DFT results

Task: estimate the optB88-vdW//r²SCAN+rVV10 result for the reaction Ru(dmbd)(CO)2* + H2 → Ru(dmbd)(CO)2(H2) (which leaves the surface) on wurtzite CoO(0001) with 5.7 bridging OH per nm² (a model of cobalt's native oxide), carrying the product of Ru(dmbd)(CO)3 → Ru(dmbd)(CO)2* + CO (1.40 nm² surface unit cell) (remark: not checked against measurements; this method nearly closes the oxide's gap).
Answer: activation barrier from the adsorbed state 1.06 eV and apparent barrier (transition state vs. separated reactants) 0.96 eV

Task: estimate the HSE06-D3(BJ)//r²SCAN+rVV10 result for the reaction Mo(cht)(CO)2* + H2 → MoH(CO)2(cht·H)* (and then MoC9H10O2 leaves to the gas) on Si(100)-(2×1), with one H on each dimer atom, carrying the product of Mo(cht)(CO)3 → Mo(cht)(CO)2* + CO (1.18 nm² surface unit cell) (remark: not checked against measurements).
Answer: activation barrier from the adsorbed state 1.25 eV, apparent barrier (transition state vs. separated reactants) 1.18 eV, E(adsorbed products) − E(separated reactants) 0.50 eV, ΔE_rxn (separated reactants → separated products) 1.15 eV and energy of desorption of the volatile product 0.65 eV

Task: estimate the rev-vdW-DF2//r²SCAN+rVV10 result for the reaction Ru(C6H6)(chd·H)* + H2 → RuH(C6H6)* + chd·H2 on amorphous WO3 with 4.1 OH per nm² (a model of tungsten's native oxide), carrying the product of O-H* + Ru(C6H6)(chd) → O-Ru(C6H6)(chd·H)* (1.46 nm² surface unit cell) (remark: not checked against measurements; a lower path may exist; one patch of a glass that a learned potential made).
Answer: activation barrier from the adsorbed state 0.56 eV and apparent barrier (transition state vs. separated reactants) 0.47 eV

Task: estimate the r²SCAN+rVV10 result for the reaction [C4H12NSi]* + Ru(EtCp)2 → EtCp* + [C4H12NSi]Ru(EtCp)* (Ru(EtCp)2 = bis(ethylcyclopentadienyl)ruthenium) at a full inhibitor layer of bis(dimethylamino)dimethylsilane (bound by SiMe2(NMe2)2 + H* → SiC4H12N* + C2H7N; 1.9 per nm²), less one molecule per cell, on disordered RuO2 layer on Ru(0001), with 3.8 OH per nm² (a model of ruthenium's native oxide) (1.57 nm² cell) (remark: not checked against measurements; a structure isn't fully relaxed; from a constrained structure, not a true saddle; its electronic state is in doubt; one patch of a glass that a learned potential made).
Answer: activation barrier from the adsorbed state 5.09 eV

Q: What does HSE06-D3(BJ)//r²SCAN+rVV10 give for the reaction MoH2(C5H5)* + H2 → MoH3* + CpH on methylated amorphous SiO2 (a model of SiOCH), with 2.8 Si-CH3 and 1.4 OH per nm², carrying the product of O-H* + MoCp2H2 → O-MoH2(C5H5)* + CpH (1.45 nm² surface unit cell) (remark: not checked against measurements; a higher saddle may lie on the way; an unconfirmed saddle; one patch of a glass that a learned potential made; the slab may have a lower form)?
A: The activation barrier from the adsorbed state is 0.87 eV and the apparent barrier (transition state vs. separated reactants) is 0.60 eV.

Task: estimate the optB88-vdW//r²SCAN+rVV10 result for the reaction C4H7O* + H2O → butanal + OH* at a full inhibitor layer of butanal (bound by butanal → C4H7O* + ½ H2; 5.4 per nm²) on bare Pt(111) (1.67 nm² cell) (remark: r2SCAN+rVV10 missed its lab check on layers' densities and losses).
Answer: activation barrier from the adsorbed state 1.67 eV, apparent barrier (transition state vs. separated reactants) 1.56 eV and E(adsorbed products) − E(separated reactants) 0.89 eV

Task: estimate the rev-vdW-DF2//r²SCAN+rVV10 result for the reaction Mo(CO)6 → MoC5O5* + CO* on bare NiSi(010), in the setting Pnma, whose b is the shortest axis (1.13 nm² cell) (remark: r2SCAN+rVV10 missed its lab check on barriers; the slab has a lower form).
Answer: activation barrier from the adsorbed state 0.97 eV and apparent barrier (transition state vs. separated reactants) -0.10 eV

Task: estimate the r²SCAN+rVV10 result for the reaction C4H9S* + H2O → BuSH + OH* at a full inhibitor layer of butanethiol (bound by BuSH → C4H9S* + ½ H2; 6.1 per nm²) on W (110), bare (1.48 nm² surface unit cell) (remark: this method missed its lab check on layers' densities and losses; includes a rearrangement of the surface).
Answer: activation barrier from the adsorbed state 0.50 eV

Task: estimate the HSE06-D3(BJ)//r²SCAN+rVV10 result for the reaction GeCl4 → GeCl3* + Cl* (opening one of the surface's Si-Ge bonds) on H-terminated Si0.5Ge0.5(100)-(2×1) (one H per dimer atom) (1.22 nm² surface unit cell) (remark: r2SCAN+rVV10 missed its lab check on barriers; a lower path may exist; one random arrangement of the alloy; other bonds change too).
Answer: activation barrier from the adsorbed state 1.64 eV and apparent barrier (transition state vs. separated reactants) 1.13 eV

Q: What does RPBE//r²SCAN+rVV10 give for the reaction Rh(acac)3 → C15H20O6Rh* + H* (by C-H scission; Rh(acac)3 = tris(acetylacetonato)rhodium) on Ru (0001), bare (1.57 nm² surface unit cell) (remark: r2SCAN+rVV10 missed its lab check on barriers; crowded by its periodic images; the adsorbed molecule has a nearly broken bond)?
A: The activation barrier from the adsorbed state is 0.35 eV.

Q: What does r²SCAN+rVV10 give for the reaction Mo(C6H6)2 → C12H11Mo* + H* (by C-H scission, on the surface's metal atoms) on uncovered cubic TaN(100) in a distorted form (1.54 nm² surface unit cell) (remark: this method missed its lab check on barriers; a lower, reacted state exists; a structure isn't fully relaxed; the ideal slab's distortion is peculiar to this cell; the saddle may be that of another motion)?
A: The activation barrier from the adsorbed state is 1.71 eV.

Task: estimate the rev-vdW-DF2//r²SCAN+rVV10 result for the reaction Ru(tmm)(CO)3 → Ru(tmm)(CO)2* + CO (Ru(tmm)(CO)3 = tricarbonyl(trimethylenemethane)ruthenium) on β-Si3N4(0001) with Si-H and NH surface densities of 6.0 and 6.0 nm⁻² (1.50 nm² surface unit cell) (remark: r2SCAN+rVV10 missed its lab check on barriers; from a constrained structure, not a true saddle).
Answer: activation barrier from the adsorbed state 1.59 eV and apparent barrier (transition state vs. separated reactants) 1.12 eV

Q: What does r²SCAN+rVV10 give for the reaction Ru(tmm)(CO)3 → Ru(tmm)(CO)2* + CO* (Ru(tmm)(CO)3 = tricarbonyl(trimethylenemethane)ruthenium) on Cu (111), bare (0.88 nm² surface unit cell) (remark: this method missed its lab check on barriers; a lower, reacted state exists; an approximate top, which may be no true saddle)?
A: The activation barrier from the adsorbed state is 0.12 eV.

Task: estimate the r²SCAN+rVV10 result for the reaction Mo(PhEt)2 → MoC8H10(H)* + C8H10* (addition of the surface's O-H to its PhEt ligand and its Mo, with what it took from the surface in brackets, in which further bonds part too; Mo(PhEt)2 = bis(ethylbenzene)molybdenum) on TiN(111) with θ(O) = 1 at the next N sites and θ(H) = 1/3 on top of the O (1.62 nm² surface unit cell) (remark: this method missed its lab check on barriers).
Answer: activation barrier from the adsorbed state 2.10 eV and apparent barrier (transition state vs. separated reactants) 0.75 eV

Task: estimate the rev-vdW-DF2//r²SCAN+rVV10 result for the reaction O-H* + Hf(OiPr)4 → O-Hf(OiPr)3* + iPrOH (Hf(OiPr)4 = tetraisopropoxohafnium) on amorphous HfO2 film surface with an areal OH density of 6.7/nm² (2.39 nm² surface unit cell) (remark: r2SCAN+rVV10 missed its lab check on barriers; one patch of a glass that a learned potential made).
Answer: activation barrier from the adsorbed state 0.74 eV and apparent barrier (transition state vs. separated reactants) -2.12 eV

Q: What does optB88-vdW//r²SCAN+rVV10 give for the reaction MoOF3* + H2 → MoHOF2* + HF on N-MoOF3* on AlN(0001) (surface Al terminated by 75% NH2 and 25% NH3), formed by reaction of MoOF4 with N-H* and elimination of HF (1.00 nm² surface unit cell) (remark: not checked against measurements; the polar slab has an unscreened field; the precursor's own reaction is doubtful; the reference surface relaxed to a lower form)?
A: The activation barrier from the adsorbed state is 1.42 eV, the apparent barrier (transition state vs. separated reactants) is 1.35 eV, the E(adsorbed products) − E(separated reactants) is 1.07 eV, the ΔE_rxn (separated reactants → separated products) is 1.59 eV and the energy of desorption of the volatile product is 0.52 eV.

Task: estimate the rev-vdW-DF2//r²SCAN+rVV10 result for the reaction Ru(dmbd)(CO)3 → Ru(dmbd)(CO)2* + CO (Ru(dmbd)(CO)3 = tricarbonyl(2,3-dimethylbutadiene)ruthenium) on hydroxylated rutile SnO2(110), with 4.7 terminal OH and 4.7 bridging OH per nm² (1.29 nm² surface unit cell) (remark: r2SCAN+rVV10 missed its lab check on barriers; sensitive to the slab's thickness).
Answer: activation barrier from the adsorbed state 1.29 eV and apparent barrier (transition state vs. separated reactants) 0.76 eV

Q: What does rev-vdW-DF2//r²SCAN+rVV10 give for the reaction Co(CO)2(C5H4)* + H2 → Co(CO)(C5H4)(H2)* + CO (with the co-reactant's H-H bond parted) on Cu2O(100) with 5.6 bridging OH per nm² (a model of copper's native oxide), carrying the product of CoCp(CO)2 → C7H4CoO2* + H* (by C-H scission) (1.43 nm² surface unit cell) (remark: not checked against measurements; a higher saddle may lie on the way; a spin crossing wasn't calculated; an approximate top, which may be no true saddle; its electronic state is in doubt; the precursor's own reaction is doubtful)?
A: The activation barrier from the adsorbed state is 2.22 eV and the apparent barrier (transition state vs. separated reactants) is 2.13 eV.

Task: estimate the ωB97M-V//r²SCAN+rVV10 result for the reaction C4H10O3P* + H2 → BuPO3H2 + H* at a full inhibitor layer of butylphosphonic acid (bound by BuPO3H2 + OH* → PC4H10O3* + H2O; 3.4 per nm²) on Mo native oxide, modeled as a-MoO3 with 4.1 OH/nm² (1.46 nm² surface unit cell) (remark: r2SCAN+rVV10 missed its lab check on layers' densities and losses; from a constrained structure, not a true saddle; one patch of a glass that a learned potential made; the reference surface relaxed to a lower form).
Answer: activation barrier from the adsorbed state 1.74 eV and apparent barrier (transition state vs. separated reactants) 1.65 eV

Task: estimate the RPBE//r²SCAN+rVV10 result for the reaction Ru(dmbd)(CO)3 → C9H9O3Ru* + H* (by C-H scission; Ru(dmbd)(CO)3 = tricarbonyl(2,3-dimethylbutadiene)ruthenium) on bare WC(0001), W termination (0.88 nm² surface unit cell) (remark: r2SCAN+rVV10 missed its lab check on barriers; a lower path may exist; crowded by its periodic images).
Answer: activation barrier from the adsorbed state 1.13 eV and apparent barrier (transition state vs. separated reactants) -1.35 eV

Task: estimate the r²SCAN+rVV10 result for the reaction MoF6 → MoF4* + F* + F* at a full inhibitor layer of acetylacetone (enol) (bound by Hacac → C5H7O2* + ½ H2; 3.3 per nm²) on Mo (110), bare (1.54 nm² surface unit cell) (remark: not checked against measurements; the adsorbed precursor is ionized, so this holds only at about one per cell; the inhibitors move aside, over an unknown barrier).
Answer: activation barrier from the adsorbed state 0.21 eV

Task: estimate the rev-vdW-DF2//r²SCAN+rVV10 result for the reaction Ru(acac)2(CO)2 → Ru(acac)(CO)2* + acac* (Ru(acac)2(CO)2 = bis(acetylacetonato)dicarbonylruthenium) on Co (0001), bare (1.47 nm² surface unit cell) (remark: r2SCAN+rVV10 missed its lab check on barriers; a higher saddle may lie on the way; crowded by its periodic images; the adsorbed molecule has a nearly broken bond).
Answer: activation barrier from the adsorbed state 0.83 eV

Task: estimate the HSE06-D3(BJ)//r²SCAN+rVV10 result for the reaction butanal → butanal* (bound by its C and its O, with one of the surface's OH pulled off it and onto the C in the product's settled form) on amorphous Al2O3 with 7.2 OH per nm² (1.11 nm² cell) (remark: r2SCAN+rVV10 missed its lab check on barriers; includes a surface proton's move; one patch of a glass that a learned potential made; the slab has a lower form).
Answer: activation barrier from the adsorbed state 1.45 eV

Task: estimate the optB88-vdW//r²SCAN+rVV10 result for the reaction O-H* + Hf(OtBu)4 → O-Hf(OtBu)3* + tBuOH (Hf(OtBu)4 = tetrakis(tert-butoxo)hafnium) on amorphous Si2N2O (1.7 NH2/nm², 3.4 OH/nm², 3.4 NH/nm²) (1.18 nm² surface unit cell) (remark: r2SCAN+rVV10 missed its lab check on barriers; a lower, reacted state exists; crowded by its periodic images; its edge-sharing tetrahedra may be unusually reactive; one patch of a glass that a learned potential made; the slab has a lower form).
Answer: activation barrier from the adsorbed state 0.33 eV